Simulation summary

Pb2C [Imm2], at 4 GPa | PET-MAD-S 1.6 (machine-learned potential) | volume per atom: 23 Å^3/atom
Zn3CdS2Se2 [R3m, rhombohedral], (11-20) biaxial strain, ε∥ = +2.4%, ε⊥ = 0 | DFT (r2SCAN) | total (electronic + ionic) dielectric constant: 10
Ba3AsPO8 [R3m, rhombohedral], +1.5% uniaxial deformation along [0001] | PBEsol+D3 | hole effective mass mh* harmonically averaged over directions: 2.518 m0
CrMoWN3 [R32, rhombohedral] | BLYP | net magnetic moment μ: 0.3 Bohr magnetons per atom
AlB2N3 [R32], at 2 GPa | DFT (LDA) | calculated band gap Eg: 2.0 eV
Na3Ag2F5 [R-3m] | revPBE+D3(BJ) | effective mass of electrons: 0.70 m0
CoSc5Sb3 [P63/mcm, hexagonal] | MACE-MPA-0 (machine-learned potential) | elastic constant C44: 30.27 GPa | ν (Hill average): 0.282 | isotropic aggregate VP: 4.511 km s⁻¹ | transverse acoustic velocity vT in polycrystalline form: 2.485 km s⁻¹ | Debye characteristic temperature from elastic data: 297.5 K
Li2Pd2PtSN8 [C2/m], +1.5% shear strain between [010] and [001] | DFT-PBE | D(E) averaged from about 0.4 eV below to about 0.4 eV above EF: 0.569 states/eV per atom | strain-induced change in total energy: 0.321 meV/atom | σ_shear: 0.636 GPa
GaBN2 [R3m, rhombohedral], 10 GPa | PET-OMat-S (machine-learned potential) | lowest zone-centre optic mode frequency (negative when imaginary): 261.5 cm-1
Au2CuGe3 [P-3m1], +1.5% biaxial strain in the (0001) plane | PW91 | D(E) averaged from about 0.4 eV below to about 0.4 eV above EF: 0.369 states/eV per atom
Si8C5Ge3 [Pm] | SevenNet-l3i5 (machine-learned potential) | E_form: 0.3 eV atom⁻¹
Hg2RhEu2Ge5 [Ibam, orthorhombic] | PBE+U | E_form: -0.3 eV atom⁻¹